With ωB97M-V//r2SCAN+rVV10, we obtain for the reaction HfCl4 → HfCl3* + Cl* (dissociative adsorption) on bare monoclinic HfO2(-111) (1.31 nm² cell) (remark: not checked against measurements) an adsorption energy prior to reaction, negative for binding of -3.75 eV and a reaction energy relative to the separated reactants of -3.28 eV.
With HSE06 ΔSCF on r2SCAN+rVV10 geometries, we obtain for a C atom (in C8H19N2OW; bonded to 3 H and C; one of 6 alike) of the adsorbed product of the step O-W(NtBu)2(NMe2)* + H2O → O-W(NtBu)2(OH)* + HNMe2 (earlier: W(NtBu)2(NMe2)2 binds at O-H and loses NMe2 as HNMe2) on α-cristobalite SiO2(101) slab with single (Q3) silanols at a coverage of 4.9 nm⁻² (coverage 0.61 per nm²) (remark: its lab check passed, but had no case like this; the product may have lower forms) a C 1s binding energy (referenced to the vacuum level of the adsorbate-free surface, calibrated to one measured line) of 289.97 eV.
With LAK + Boltzmann transport with a constant mean free path, we obtain for CaPt5 (P6/mmm, No. 191) (r2SCAN structure) (remark: not checked against measurements) a transverse orbital magnetoresistance ratio averaged over three axes for field times mean free path of 100 T nm of 2.5 %, a transverse orbital magnetoresistance ratio averaged over three axes for field times mean free path of 1000 T nm of 51 %, a longitudinal Lorentz-force magnetoresistance Δρ/ρ0 (three-axis mean, B × mean free path = 100 T nm) of 0.94 % and a longitudinal Lorentz-force magnetoresistance Δρ/ρ0 (three-axis mean, B × mean free path = 1000 T nm) of 13 %.
With DFT-HSE06, we obtain for an O vacancy with added 2 H near the interface of amorphous Al2O3 on amorphous InGaZn4O7 (0.2 Å into the amorphous InGaZn4O7 from interface 2) (remark: one site in one model; a lower structure may be missing; the passivant doesn't stay bonded at the defect; includes a wider rearrangement of the stack; not checked against measurements) an energy change on passivation, atoms exchanged with H2 molecules, Fermi level at midgap of amorphous InGaZn4O7 (negative if exothermic) of -3.38 eV.
Calculations on the gas-phase oxidative addition Rh(CH2CHCH2)(CO) + SiH4 → RhH(CH2CHCH2)(SiH3)(CO) with ωB97X-D3(BJ) yield a Rh partial charge in the first reactant (Hirshfeld scheme) of 0.19 e, a second reactant's reacting Si–H bond length of 1.48 angstrom, a Mayer bond order of the reacting Si-H bond in the second reactant of 0.96 and a silicon partial charge in reactant 2 (Hirshfeld scheme) of 0.29 e.
With r2SCAN+rVV10, we obtain for Cl-covered Ag(111) at a coverage of 4.6 Cl atoms/nm², starting from the clean surface (0.86 nm² cell) a Q_Bader (mean, before modification) of surface Ag that ends up bonded to 1 added Cl of -0.02 e, a mean QTAIM (Bader) atomic charge of surface Ag in the modified surface, 1 added Cl attached of 0.15 e, an initial mean bond distance to back-bonded Ag neighbors, intact bonds, for surface Ag that takes up 1 added Cl of 2.881 angstrom and a mean bond distance from surface Ag carrying 1 added Cl to its back-bonded Ag neighbors, intact bonds, after modification of 2.876 angstrom.
With LAK on r2SCAN geometries, we obtain for an O atom (bonded to 2 In and 2 Zn; 3.66 Å from the defect) at interstitial H (charge -1; as H on metal; nearest metals Zn at 1.7 Å, In at 1.9 Å, In at 3.0 Å, In at 3.3 Å and Ga at 3.4 Å) in amorphous InGaZnO_x (In/Ga/Zn molar ratio 3/1/1) (remark: such values missed their lab check; a learned potential made the glass; usually not the lowest form at this charge) a NQCC C_Q for ¹⁷O of -2.88 MHz.
With rev-vdW-DF2, we obtain for the reaction Ru(cymene)(tmm)* + O* → Ru(CH2C(CH)CH2)(cymene)* + OH* on Ru(0001) (cymene: p-cymene, tmm: trimethylenemethane) (remark: this method puts whole depositions too far uphill) a reaction energy E_rxn, non-interacting separate adsorbates of -2.17 eV.
Calculations on a free-standing (011) film of 4 cation layers cut from polar orthorhombic (Pca21) Hf0.5Zr0.5O2 (polar axis c, Hf and Zr in alternate planes, with 3 H2O taken up on each face and 1 × (H⁺ taken off on the positive face and H⁺ added on the negative face) per 37 Å² cell) with r2SCAN+rVV10 (remark: not checked against measurements; sensitive to the arrangement of H) yield an electron potential energy in vacuum outside the positive polar surface minus that outside the negative one of 0.84 eV and a shift in bulk-based ionization potential from the bare-slab value (averaged over both surfaces) of -0.06 eV.
Calculations on perovskite SrTiO3 with 4 Ca for Sr in 8 formula units (one quasi-random cell, (110) film clamped to the lattice of SrRuO3, space group Pm, pseudocubic axes a ≤ b, single domain at 0 K and fixed strain) with DFT (LDA) (remark: the same calculation in r2SCAN+rVV10 missed its lab check; the perovskite cell's tilts and polarity may come from its cation order; functionals give different space groups; for one orientation of the dopants; seems to include a switch that may be irreversible; the cell is polar, so this may be a frozen ferroelectric's response; omits the quantum motion that keeps real SrTiO3 non-polar) yield an out-of-plane dielectric constant between fields of ±1 MV/cm of 136, an electric-field-induced polarisation at 1 MV/cm along the stiffer of the two film-normal directions of 8.93 μC cm⁻² and a capacitive energy density at 1 MV/cm (E ⊥ film plane, stiffer bias direction) of 4.16 J/cm³.
With DFT-PBEsol, we obtain for the band of the wag of SbH2 bonded to Si (mixed with the motion of the slab's own bonds; one mode per cell) at the reacting site after the step SbH3(g) → SbH2* + H* (at two bonded surface atoms (bare Si and bare Si)) on H/Si(110) (H-capped everywhere but the reacting site) (1.3 nm² cell) (remark: not checked against measurements; the product may have lower forms; rough, from few k-points) a per-cell infrared absorption intensity summed over x and y in the surface plane of 4.5 km/mol.
With HSE06 on r2SCAN geometries, we obtain for the shifted (110) antiphase boundary in SiC (F-43m, No. 216) (after sliding sideways from the ideal structure, repeated every 30 Å) (remark: not checked against measurements; a shift away from the gap comes only from the repetition; not converged with the faults' spacing) a calculated band gap reduction of 0.069 eV, a valence-band offset relative to the perfect crystal (positive when the edge is higher) of 0.149 eV and a ΔEc relative to the perfect crystal (positive = higher in energy) of 0.080 eV.
Calculations on an isolated system of one neutral yttrium atom and one neutral iodine atom (lowest electronic state found, head-on collision, by centre-of-mass energy) with scalar-relativistic PBE0 (remark: not checked against measurements) yield an internuclear separation at closest approach for E = 1 eV of 2.090 angstrom, an internuclear separation at closest approach for E = 3 eV of 2.011 angstrom, an internuclear separation at closest approach for E = 10 eV of 1.835 angstrom, an internuclear separation at closest approach for E = 30 eV of 1.592 angstrom, an internuclear separation at closest approach for E = 100 eV of 1.259 angstrom and an internuclear separation at closest approach for E = 300 eV of 0.965 angstrom.
Calculations on the interstitial N2 molecule in In2O3 (amorphous) (Fermi level at the conduction band minimum, against N2 gas) with DD-PBE0 (remark: a learned potential made the glass; not checked against measurements; without dispersion) yield a standard deviation of the defect formation energy over void-adjacent sites (q = 0) of 0.26 eV.
Calculations on one Bi atom on free-standing monolayer 1H-WS2 with two neighbouring S vacancies in the upper face (where it lands from below) with r2SCAN+rVV10 yield an electrons lost by Bi according to Bader charge analysis of 0.10 e, a Hirshfeld moment on Bi of 2.67 μ_B, a total magnetisation of 3 μ_B and a nearest-neighbor Bi–S distance of 3.61 angstrom.
Calculations on the aqueous cleavage of the Si-Ge bond of Si(OSiH3)2(GeH3)-GeH3 (a cluster model of SiGe under its native oxide) by HF (3 further explicit waters, etchant at 1 mol/L, associative path) with ωB97M-V/SMD//B3LYP-D4 (remark: this method missed its lab check) yield a ΔG(separated reactants → reactant complex) at 25 °C of 31.0 kJ mol⁻¹, a Gibbs free energy of the first transition state (Si-F bond formation and 2 H transfers) relative to the separated reactants at 25 °C of 49.1 kJ mol⁻¹, a relative Gibbs energy of intermediate 1 (adduct, 25 °C, separated reactants = 0) of 44.7 kJ mol⁻¹, a free energy of the second transition state (Si–Ge bond breaking) relative to the isolated reactants at 25 °C of 65.1 kJ mol⁻¹, a Gibbs free energy of the second intermediate (bond cleaved, new group on the central atom) relative to the separated reactants at 25 °C of 31.0 kJ mol⁻¹ and a relative free energy of the product complex (PC) at 25 °C, with the sum of the isolated reactants set to zero of -86.7 kJ mol⁻¹.
With r2SCAN-D4//ωB97X-D3(BJ), we obtain for gas-phase negative ion formation via e⁻ + SnH3(NiPr2) → SnH2(NiPr2) + H⁻ (remark: not checked against measurements) a thermochemical threshold at 0 K of 2.11 eV.
Calculations on an O atom (bonded to 1 In and 2 Ga; 2.62 Å from the defect) at an O vacancy holding one H (charge +1; as H on metal; the missing O was bonded to 1 In, 1 Ga and 2 Zn; nearest metals Ga at 1.9 Å, In at 2.3 Å, Zn at 2.6 Å, Zn at 3.1 Å and In at 3.6 Å) in InGaZnO4 (amorphous) with DFT-r2SCAN (remark: not checked against measurements; a learned potential made the glass; includes a lasting rearrangement of the glass; without the cell's charged background, about 0.2 eV higher per unit of positive charge; with the core hole its sign may differ) yield an initial-state contribution to the O 1s binding energy shift from the average over O atoms in the defect-free film of 0.42 eV and an initial-state O 1s core-level shift (CLS) from the same atom's binding energy in the pristine structure of 0.17 eV.
With r2SCAN+rVV10, we obtain for the reaction Si-O + HF → Si-F + H-O of one molecule with one Si-O bond in amorphous phase of Al2SiO5 (at one 1.7 Å bond picked as typical, with the attacked Si bonded to 4 O, and the leaving O to 2 Si and 1 Al at angles of 92° and 139° to the bond, in the product) (remark: a learned potential made the glass; other bonds change too) a Si–O distance for the scissile bond (attacked to departing atom) of 3.30 angstrom, a distance from the molecule-derived F to the attacked Si site of 1.85 angstrom, an internuclear distance r from the transferred H to the F of the attacking molecule of 1.49 angstrom and a distance between the leaving O and the transferred H of 0.99 angstrom.
Calculations on the gas-phase reaction GaMe2(NHMe) → GaHMe2 + HN=CH2 with r2SCAN-D4//PBE0-D3(BJ) (remark: not checked against measurements) yield a reaction enthalpy ΔHr at T = 298 K of 163.5 kJ mol⁻¹.
With DFT-PBEsol, we obtain for a hydrogen substitutional on oxygen in corundum (Al2O3) (charge +1) a d(H–Al) for the 2 closest Al atoms of 1.91 angstrom, a radial force constant kr between H and each of its 2 nearest Al neighbours of 0.2 eV/Å², a H–Al distance (3rd to 4th nearest Al atoms) of 2.16 angstrom and a H–Al stretching force constant for the 3rd to 4th nearest Al atoms of -1.1 eV/Å².
With DFT-PBEsol, we obtain for orthorhombic antipolar Hf0.5Zr0.5O2 (space group No. 61, Pbca) containing aluminum on 6.25% of its cation sites and charge-balancing oxygen vacancies on 1.56% of its O sites (clamped to the polar phase's (001) plane at 0% biaxial strain, in its own lowest orientation, one quasi-random Hf15Zr15Al2O63 cell) (remark: not checked against measurements) an energy difference from the polar Pca2_1 film, E − E_film(Pca2_1) of 1.6 meV per formula unit.
Calculations on a magnesium substitutional on zirconium in m-ZrO2 (charge -1, spin 1/2, about C1 symmetry, nucleus: O with 1 Mg at 2.18 Å and 2 Zr at 2.20 to 2.25 Å, with the most spin) with DFT-HSE06 (remark: this charge is never the stable one) yield a p contribution to the site's PAW-sphere spin magnetisation of 0.693 electrons.
With ωB97M-V/C-PCM//B3LYP-D4, we obtain for the aqueous-phase reaction of Ga(OH)2(NHGa(OH)2(H2O))(H2O) with H2O to give Ga(OH)2(NH2)(H2O) and Ga(OH)3(H2O) (undissociated molecules at 1 mol/L in pure water, no explicit solvent) (remark: checked against only a few measurements) a Gibbs free energy change for the reaction at 25 °C of -5.0 kJ mol⁻¹.
Calculations on an Al atom (bonded to 5 O at 1.76 to 1.95 Å; 5.0 Å into the amorphous Al2O3 from the interface) in a stack of orthorhombic HfO2(100) film on an amorphous Al2O3 substrate with PBEsol ΔSCF on HSE06 geometries (remark: atoms' shifts narrowly missed their lab check; one small model of the interface; the frozen core made Al's shifts 12% off in test molecules) yield a core-level shift (CLS) of Al 2p from its mean binding energy at interior sites of the amorphous Al2O3 of -0.05 eV, an Al 2p XPS shift (initial-state part, referenced to the average peak position inside the amorphous Al2O3 film) of -0.03 eV and a total minus initial-state Al 2p core-level shift (both relative to the mean line inside the amorphous Al2O3) of -0.02 eV.
With optB88-vdW//rev-vdW-DF2, we obtain for CHNH2(ads) → CHNH(ads) + H(ads) on the Pt(111) surface (remark: not checked against measurements) a reaction energy E_rxn, non-interacting separate adsorbates of 0.17 eV.
Calculations on CaPd2P2 (I4/mmm, No. 139) with RPBE (remark: not checked against measurements) yield a specific Sharvin conductance, (001) plane of 0.657 ×10¹⁵ S/m², a specific Sharvin conductance, (100) plane of 0.474 ×10¹⁵ S/m², a specific Sharvin conductance, (110) plane of 0.486 ×10¹⁵ S/m², a specific Sharvin conductance, (101) plane of 0.521 ×10¹⁵ S/m², a specific Sharvin conductance, (111) plane of 0.501 ×10¹⁵ S/m² and a ⟨G/A⟩ in the ballistic limit, averaged over all plane normals of 0.554 ×10¹⁵ S/m².
With detailed balance with unit sticking on r2SCAN+rVV10//rev-vdW-DF2, we obtain for C2H2 adsorbed on Ni-terminated δ-Ni2Si(100) (axes b < a < c) (remark: the same calculation in rev-vdW-DF2 missed its lab check on binding energies) a lg(k_des/s⁻¹) at T = 200 °C of -7.4, a lg(k_des/s⁻¹) at T = 300 °C of -3.1 and a lg(k_des/s⁻¹) at T = 400 °C of -0.1.
Calculations on the first transition state in the aqueous cleavage of the Si-O bond of Si(OH)2-O in the ring Si(OH)2O(SiH2O)2 (a cluster model of strained SiO2) by water (3 further explicit waters, in pure water, associative path; at this point: Si-O forms) with B3LYP-D4/C-PCM yield a Si–O(leaving group) distance of 1.648 angstrom, an imag. freq. (abs. value) of 97 cm⁻¹, an interatomic distance r(Si-O) for the developing bond of 2.237 angstrom and an entering group–reaction centre–leaving group angle of 83 degrees.
Calculations on B-doped wurtzite AlN with B on 16.7% of cation sites ((0001) film at -1% biaxial strain, one quasi-random Al40B8N48 cell, uniform polarization reversal through the layered hexagonal structure) with r2SCAN+rVV10 yield a VTS per cation of 18.96 Å³, a c/a ratio at the transition state of 1.641 and a calculated Eg (at the transition state) of 3.77 eV.
With r2SCAN+rVV10, we obtain for one Hf atom on free-standing monolayer 1H-WS2 with two neighbouring S vacancies in the upper face (where it lands from above) an electrons lost by Hf according to Bader charge analysis of 1.32 e, a Hirshfeld moment on Hf of 0.00 μ_B, a total magnetisation of 0 μ_B, a nearest-neighbor Hf–W distance of 2.68 angstrom and a nearest-neighbor Hf–S distance of 2.76 angstrom.
Calculations on the reaction RuCp2 → Ru(C5H5)* + C5H5* (dissociative adsorption) on bare Cu(111) (0.88 nm² cell) with rev-vdW-DF2//r2SCAN+rVV10 (remark: not checked against measurements) yield an adsorption energy prior to reaction, negative for binding of -0.57 eV, a reaction energy relative to the separated reactants of 0.43 eV and an energy change from the separated reactants to the product, at the best site located of -0.13 eV.